DFT results

Task: estimate the B2GP-PLYP-D3(BJ)//ωB97X-D3(BJ) result for the gas-phase dissociation toluene → C7H7 (SMILES Cc1[c]cccc1) + H (remark: not checked against measurements).
Answer: bond cleavage energy at 0 K 4.77 eV

Q: What does B2GP-PLYP-D3(BJ)//ωB97X-D3(BJ) give for the gas-phase dissociation MeCH=NH → HCNH + CH3 (parent molecule: ethanimine) (remark: not checked against measurements)?
A: The bond cleavage energy at 0 K is 3.72 eV.

Task: estimate the ωB97M-V//ωB97X-D3(BJ) result for gas-phase TeOCl fragmenting into TeO and atomic chlorine (remark: not checked against measurements).
Answer: bond cleavage energy at 0 K 2.55 eV

Task: estimate the ωB97M-V//ωB97X-D3(BJ) result for the gas-phase dissociation Zn(OiPr)2 → Zn(OiPr) + OiPr (remark: not checked against measurements).
Answer: bond cleavage energy at 0 K 3.65 eV

Q: What does ωB97M-V//ωB97X-D3(BJ) give for W(CO)3(g) dissociating to W(CO)2(g) and CO(g) (remark: not checked against measurements)?
A: The bond cleavage energy at 0 K is 2.59 eV.

Q: What does PBE0-D3(BJ)//ωB97X-D3(BJ) give for the gas-phase dissociation n-C6H14 → CH3CH2CH2CH2CH2 + CH3 (parent molecule: hexane) (remark: not checked against measurements)?
A: The bond cleavage energy at 0 K is 3.69 eV.

Task: estimate the PBE0-D3(BJ)//ωB97X-D3(BJ) result for the gas-phase dissociation Rh(allyl)(CO)3 → Rh(allyl)(CO)2 + CO (remark: not checked against measurements).
Answer: bond cleavage energy at 0 K 0.50 eV

Task: estimate the r2SCAN-D4//ωB97X-D3(BJ) result for the gas-phase dissociation SiMe2(OSiMe3)2 → (CH3)3SiOSi(CH3)2OSi(CH2)(CH3)2 + H (parent molecule: octamethyltrisiloxane) (remark: not checked against measurements).
Answer: bond cleavage energy at 0 K 4.10 eV

Q: What does CCSD(T)//ωB97X-D3(BJ) give for gas-phase InCl(NH3) fragmenting into In(NH3) and atomic chlorine (remark: not checked against measurements)?
A: The bond cleavage energy at 0 K is 4.53 eV.

Q: What does B2GP-PLYP-D3(BJ)//ωB97X-D3(BJ) give for AlH(NCO)(g) dissociating to AlH(g) and NCO(g) (remark: not checked against measurements)?
A: The bond cleavage energy at 0 K is 3.97 eV.

Q: What does r2SCAN-D4//ωB97X-D3(BJ) give for the gas-phase dissociation AlH2Br → AlH2 + Br (remark: not checked against measurements)?
A: The bond cleavage energy at 0 K is 4.38 eV.

Q: What does B2GP-PLYP-D3(BJ)//ωB97X-D3(BJ) give for the gas-phase dissociation SnMe2Cl2 → SnMeCl2 + CH3 (remark: not checked against measurements)?
A: The bond cleavage energy at 0 K is 2.85 eV.